DFT results

formula & symmetry & case & functional & remark & result & experiment \\
\hline
silicon carbide & Imm2, no. 44 & (001) in-plane biaxial strain of -1.5% & GGA-PBEsol & - & lowest optical-branch frequency at the BZ center (negative for an imaginary mode) 297.1 cm⁻¹; orientation-averaged phonon thermal conductivity at 300 K 253.3 W m⁻¹ K⁻¹; directionally averaged lattice thermal conductivity at 300 K without isotope scattering 273.3 W m⁻¹ K⁻¹ & unstrained SiC (phase not stated): thermal conductivity = 490 W/(m K) (300 K) \\
Cr2MoVN4 & P3m1, no. 156 & - & r²SCAN & - & lowest optical-branch frequency at the BZ center (negative for an imaginary mode) 162.1 cm⁻¹ & - \\
ordered HfSi0.5Ge0.5O4 & I-4m2, no. 119 & - & HSE06 & - & lowest optical-branch frequency at the BZ center (negative for an imaginary mode) 136.7 cm⁻¹ & - \\
LiHSe & P-1 & on the lattice of InHSe & rVV10 & - & lowest optical-branch frequency at the BZ center (negative for an imaginary mode) -70.09 cm⁻¹ & - \\
PdAl2 & Fm-3m, no. 225 & sheared by +2.25% between the [110] and [001] axes & EAM (force field) & - & lowest optical-branch frequency at the BZ center (negative for an imaginary mode) 204.3 cm⁻¹ & - \\
WSSe & P-6m2, no. 187 & sheared by +1.2% between the [1-100] and [0001] axes & GFN1-xTB (tight binding) & doubtful: it relaxed to a cell whose proportions differ from the given one's by over 8% & lowest optical-branch frequency at the BZ center (negative for an imaginary mode) 23.53 cm⁻¹ & - \\
YCrSi & P4/nmm, no. 129 & - & HSE06 & not the ground state; doubtful & lowest optical-branch frequency at the BZ center (negative for an imaginary mode) 106.1 cm⁻¹ & - \\
As2SiO5 & Cmc21, no. 36 & - & GGA-PBEsol & - & lowest optical-branch frequency at the BZ center (negative for an imaginary mode) 53.46 cm⁻¹; mean high-frequency relative permittivity 3.611; directionally averaged long-wavelength refractive index 1.900 & - \\
NaAgCdSnS4 & I-4, no. 82 & - & MACE-MPA-0 (machine-learned potential) & - & lowest optical-branch frequency at the BZ center (negative for an imaginary mode) 44.94 cm⁻¹ & - \\
Ga2Se2Te & I41md, no. 109 & - & LDA & - & lowest optical-branch frequency at the BZ center (negative for an imaginary mode) 41.67 cm⁻¹ & - \\
Cs2GeCl5Br & I4mm, no. 107 & uniaxial strain ∥ [110]: +0.8% & GGA-PBEsol & - & lowest optical-branch frequency at the BZ center (negative for an imaginary mode) 44.54 cm⁻¹ & - \\
orthorhombic copper germanium selenide & - & - & GGA-PBEsol & - & lowest optical-branch frequency at the BZ center (negative for an imaginary mode) 51.69 cm⁻¹; orientation-averaged phonon thermal conductivity at 300 K 6.531 W m⁻¹ K⁻¹; directionally averaged lattice thermal conductivity at 300 K without isotope scattering 6.630 W m⁻¹ K⁻¹ & thermal conductivity = 2.4 W/(m K) (polycrystal, 298 K) \\
K2AgLiTeSe & I212121, no. 24 & - & r²SCAN & - & lowest optical-branch frequency at the BZ center (negative for an imaginary mode) 47.17 cm⁻¹ & - \\
K2Te5 & C2/m, no. 12 & - & LDA & - & lowest optical-branch frequency at the BZ center (negative for an imaginary mode) 43.38 cm⁻¹ & - \\
Sr9Te2Se & C2/m, no. 12 & - & r²SCAN & - & lowest optical-branch frequency at the BZ center (negative for an imaginary mode) 30.87 cm⁻¹ & - \\
In3AlP2As2 & P3m1 & - & GGA-PBEsol & - & lowest optical-branch frequency at the BZ center (negative for an imaginary mode) 36.11 cm⁻¹ & - \\
SrPd2Pt2Ag & Imm2, no. 44 & - & GGA-PBEsol & - & lowest optical-branch frequency at the BZ center (negative for an imaginary mode) 59.25 cm⁻¹ & - \\
Rb2NaTcO4 & I-4, no. 82 & - & MACE-MPA-0 (machine-learned potential) & - & lowest optical-branch frequency at the BZ center (negative for an imaginary mode) 61.77 cm⁻¹ & - \\
Li2TiO3 & Cmmm & - & r²SCAN & - & lowest optical-branch frequency at the BZ center (negative for an imaginary mode) -125.0 cm⁻¹ & - \\
SbInF6 & R-3, no. 148 & - & r²SCAN & - & lowest optical-branch frequency at the BZ center (negative for an imaginary mode) 86.54 cm⁻¹ & - \\
yttrium indium oxide & P63/mmc, no. 194 & in the LaInO3 lattice & HSE06 & - & lowest optical-branch frequency at the BZ center (negative for an imaginary mode) -70.36 cm⁻¹ & - \\
PdAu3Zn4 & P4/mmm, no. 123 & - & GGA-PBEsol & - & lowest optical-branch frequency at the BZ center (negative for an imaginary mode) 47.30 cm⁻¹ & - \\
LiPd2Cu9 & P-3m1, no. 164 & - & r²SCAN & - & lowest optical-branch frequency at the BZ center (negative for an imaginary mode) 86.59 cm⁻¹ & - \\
NbAuZn & Cmcm & - & MACE-MPA-0 (machine-learned potential) & doubtful: it relaxed to a cell whose proportions differ from the given one's by over 8% & lowest optical-branch frequency at the BZ center (negative for an imaginary mode) -35.94 cm⁻¹ & - \\